First-principles data

- GeSb2O5 [Cmc21]: r2SCANh magnetic moment 0.00 μB per atom
- Mg5ZnSn6Sb12 [I-4]: r²SCAN shear modulus 20 GPa, Young's modulus 51 GPa
- Zr2O [Pnnm], (110) surface: r²SCAN surface energy 1.90 J/m²
- dimorphite (As4S3): at 0 K, the Pockels tensor largest clamped Pockels coefficient r 0.00 pm/V, clamped n³r over the permittivity along the field in the best direction 0.00 pm/V, largest clamped n³r 0.00 pm/V
- Cr4CN3 [P-6m2]: r²SCAN (remark: the magnetic order is undecided) magnetic moment 0.02 μB per atom
- Ti2Zn2N [P-3m1]: r2SCAN+D4 shear modulus 94 GPa, Young's modulus 231 GPa
- CaSiTeO6 [P312]: DD-r2SCANH with spin-orbit coupling excess of the least direct gap over the band gap by DD-r2SCANH 0.24 eV
- Ag4ZnP12 [P21], temperature: 300: Boltzmann equation in PET-MAD, on a structure that the potential relaxed and DFT didn't mean lattice thermal conductivity at 300 K by the Boltzmann equation in a learned potential 0.52 W/(m K), lattice thermal conductivity in its best direction at 300 K by the Boltzmann equation in a learned potential 0.67 W/(m K), lattice thermal conductivity in its worst direction at 300 K by the Boltzmann equation in a learned potential 0.29 W/(m K), ratio of the best direction's lattice thermal conductivity to the worst's at 300 K by the Boltzmann equation in a learned potential 2.32, mean lattice thermal conductivity with one isotope of each element at 300 K by the Boltzmann equation in a learned potential 0.52 W/(m K), mean width of the phonons, as a share of their frequency, at 300 K by the Boltzmann equation in a learned potential 3.50 %
- KZr5N6 [P-3m1]: phonons alone in r2SCAN, at 300 K mean free path of electrons at 300 K in r2SCAN 2.6 nm
- BeCP2 [I-42d]: r2SCAN+rVV10 magnetic moment 0.00 μB per atom
- Co2InP [Pmmn]: GGA-PBEsol magnetic moment 0.00 μB per atom
- MgIn2N2 [R-3m]: r2SCAN+rVV10 volume 14.4 Å³ per atom
- LuHfB4 [P6/mmm]: r²SCAN computed band gap 0.00 eV
- ordered InTa0.5Nb0.5O3 [R3]: HSE magnetic moment 0.00 μB per atom
- zinc-blende ZnO: G₀W₀@r2SCAN (with r2SCAN's spin-orbit coupling added) computed excess of the least direct gap over the band gap by G0W0 with spin-orbit coupling 0.00 eV
- Mn2TiO6 [P-31m]: r2SCAN+U volume 9.5 Å³ per atom